Computed values

| formula | system | theory | remark | ionisation energy (from the bulk band edge, mean of both faces) [eV] |
|---|---|---|---|---|
| freestanding Hf$_{0.5}$Zr$_{0.5}$O$_{2}$ membrane with (100) faces and 6 cation layers, derived from the centrosymmetric Pbcn polymorph | 1 HF adsorbed on each side of the slab per 30 Å² cell, Hf and Zr on alternating planes, indexed to a 4.9 × 5.7 × 5.2 Å bulk cell | r²SCAN+rVV10 | the same calculation in HSE06 missed its lab check; sensitive to the arrangement of H; the k-mesh can miss a band edge | 8.25 |